Calculated properties

Bi₂OS₂ (Ibam, no. 72) by mBEEF → formation energy -0.6 eV/atom
CdMg5S4Te2 (P3m1) by PBEsol+SOC (remark: doubtful: it includes the strain energy of another functional's geometry) → formation energy -1.0 eV/atom
Cd₃Zn₂Sn (P4/mmm, no. 123) by optB86b-vdW (remark: doubtful: it includes the strain energy of another functional's geometry) → formation energy 0.1 eV/atom
BaRhAl₂ (R3̄m, no. 166) by hybrid DFT (HSE06) (remark: doubtful: it includes the strain energy of another functional's geometry) → formation energy -0.7 eV/atom
MnGe₄ (Im3̄m, no. 229) by DFT (PBEsol) → formation energy 0.1 eV/atom
AgZnCl₃ (Cmc2₁, no. 36) by rVV10 → formation energy -1.0 eV/atom
Sr₃Al₂Se₆ (I4/mmm, no. 139) by DFT (r2SCAN) → formation energy -1.6 eV/atom
CaLaS₂ (P4/mmm, no. 123) by hybrid DFT (HSE06) (remark: doubtful: it includes the strain energy of another functional's geometry) → formation energy -2.3 eV/atom
CaICl (C2/m, no. 12) by HSE06+D3(BJ) → formation energy -2.4 eV/atom
Ta3NbN4O4 (P1) by DFT (LDA) (remark: doubtful: it includes the strain energy of another functional's geometry) → formation energy -2.3 eV/atom
Ba₂GaTaO₆ (Fm3̄m, no. 225) by MS1 → formation energy -2.8 eV/atom
CaCu2Al (P63/mmc) by DFT (PBEsol) → formation energy -0.2 eV/atom
ordered WGe₀.₅Si₁.₅ (P4/mmm, no. 123) by DFT (PBEsol) → formation energy -0.3 eV/atom
Rb₄OSe (P4/mmm, no. 123) by r2SCAN+D4 → formation energy -1.1 eV/atom
Zr₃Ir₂In₃ (P6̄2m, no. 189) by DFT (PBEsol) → formation energy -0.6 eV/atom
LiTiRhSn (F4̄3m, no. 216) by DFT (r2SCAN) → formation energy -0.7 eV/atom
BaAgAsSe3 (P21/m) by DFT (LDA) (remark: doubtful: it includes the strain energy of another functional's geometry) → formation energy -0.7 eV/atom
TaTiMo₂P₄ (Amm2, no. 38) by DFT (r2SCAN) → formation energy -0.9 eV/atom
Zr₃Cu₃SiGe₂ (P6̄2m, no. 189) by r2SCAN+D3(BJ) → formation energy -0.6 eV/atom
Au₂CdGeTe₄ (I4̄2m, no. 121) by optB88-vdW (remark: doubtful: it includes the strain energy of another functional's geometry) → formation energy -0.1 eV/atom
RbCd₄P₂As (R3̄m, no. 166) by DFT (r2SCAN) → formation energy -0.3 eV/atom
ordered Mg₀.₂₅Cd₀.₂₅Hg₀.₅S (Pm, no. 6) by r2SCAN+D3(BJ)-ATM → formation energy -0.8 eV/atom
Pb₅ZnSe₂Te₄ (P3m1, no. 156) by hybrid DFT (HSE06) → formation energy -0.4 eV/atom
Mg4LaAg (P4/mmm) by DFT (r2SCAN) → formation energy -0.1 eV/atom